Calculated properties

r2SCAN + T-matrix and Boltzmann transport predicts that boron replacing zinc in zinc oxide ([defect] = 1×10²⁰ cm⁻³, q = +1, ignoring scattering from mobile carriers) (remark: this method missed its lab check on dopants that give free carriers; the defect's scattering is probably a little low; the longest shear waves are probably too slow) has a mean phonon-defect scattering rate (0.5 THz) of 0.070 ns⁻¹ and a mean phonon-defect scattering rate (1 THz) of 0.76 ns⁻¹.

HSE06 (partly with r2SCAN force constants) + T-matrix and Boltzmann transport gives cadmium incorporated on the gallium sublattice (Cd_Ga) in gallium monoarsenide (GaAs) ([defect] = 1×10²⁰ cm⁻³, q = -1, ignoring scattering from mobile carriers) (remark: the same calculation in r2SCAN missed its lab check on dopants that give free carriers; the defect's scattering is probably a little low) a mean phonon-defect scattering rate (0.5 THz) of 0.017 ns⁻¹, a mean phonon-defect scattering rate (1 THz) of 0.49 ns⁻¹, a mean phonon-defect scattering rate (1.5 THz) of 21 ns⁻¹, a mean phonon-defect scattering rate (2 THz) of 66 ns⁻¹, a mean phonon-defect scattering rate (3 THz) of 40 ns⁻¹ and a mean phonon-defect scattering rate (4 THz) of 2.2 ns⁻¹.

HSE06 (partly with r2SCAN force constants) + T-matrix and Boltzmann transport predicts that Mn on Al's site in wurtzite AlN in P63mc (charge -1, 5 unpaired electrons, no free-carrier scattering, 1e20 defects/cm³) (remark: the same calculation in r2SCAN missed its lab check on dopants that give free carriers; the defect's scattering is probably a little low; leaves out scattering by the defect's spin or reorientation) has a mean phonon-defect scattering rate (2 THz) of 0.39 ns⁻¹, a mean phonon-defect scattering rate (3 THz) of 3.2 ns⁻¹, a mean phonon-defect scattering rate (4 THz) of 30 ns⁻¹, a mean phonon-defect scattering rate (6 THz) of 150 ns⁻¹, a mean phonon-defect scattering rate (8 THz) of 80 ns⁻¹ and a mean phonon-defect scattering rate (12 THz) of 90 ns⁻¹.

r2SCAN + T-matrix and Boltzmann transport predicts that substitutional oxygen (O_C) in carbon (C) in Fd3̄m, no. 227 (charge state -1, 1 unpaired electron, free-carrier scattering neglected, defect concentration 1 × 10²⁰ cm⁻³) (remark: this method missed its lab check on dopants that give free carriers; leaves out scattering by the defect's spin or reorientation; rough, as its spin state depends on the k-points) has a mean phonon-defect scattering rate (4 THz) of 0.44 ns⁻¹, a mean phonon-defect scattering rate (6 THz) of 2.9 ns⁻¹, a mean phonon-defect scattering rate (8 THz) of 17 ns⁻¹, a mean phonon-defect scattering rate (12 THz) of 190 ns⁻¹, a mean phonon-defect scattering rate (16 THz) of 140 ns⁻¹ and a mean phonon-defect scattering rate (24 THz) of 110 ns⁻¹.